{"compound": "zincblende CdTe", "space_group": "F4̄3m", "system": "Cd vacancy neighboring a H interstitial defect, Cs-symmetric defect, net charge +1", "method": "HSE06 at r²SCAN's lattice", "bond length H-Te (at the defect, 64-site cell, one k-point) [Å]": 1.664}